First-principles data

compound	symmetry	system	functional	remark	result
zirconium tantalum germanide (ZrTaGe2)	Pmm2, orthorhombic	[010] axis strained uniaxially by -2.4%	WC	-	mean density of states in a window of roughly ±0.2 eV centred on E_F 0.578 states/eV per atom
SiGe9	Imm2	-	LDA	-	average volume per atom 23 A^3/atom
lead mercury telluride (PbHgTe2)	R-3m, rhombohedral	-	PBE	-	mean density of states in a window of roughly ±0.2 eV centred on E_F 0.356 states/eV per atom; mean magnitude of the group velocity on the Fermi surface 6.146 10⁵ m/s
rock-salt PbTe	-	[001] axis strained uniaxially by -1.2%	PBEsol	-	lowest optical phonon frequency at Γ (imaginary shown as negative) 43.26 cm^-1
indium tantalum oxide (InTaO2)	R-3m, rhombohedral	-	PBE	doubtful: it relaxed to a cell whose proportions differ from the given one's by over 8%	average volume per atom 18 A^3/atom
Si6Ge5Sn	Cm, monoclinic	-	PET-OMAD-S (machine-learned potential)	-	G_Hill 39.91 GPa; E_VRH 101.0 GPa; Poisson's ratio (Voigt–Reuss–Hill average) 0.266; empirically estimated Vickers hardness 6.026 GPa; longitudinal sound velocity v_l (polycrystalline) 5.543 km/s; transverse acoustic velocity v_T in polycrystalline form 3.131 km/s
La4MnOS6	P6_3mc, hexagonal	-	PBE	not the ground state	E_form -2.1 eV atom⁻¹
hafnium zirconium selenide (HfZrSe4)	C2/m, monoclinic	shear strain of +4.5% between the [010] and [001] directions	r²SCAN	-	calculated E_g (direct) 0.354 eV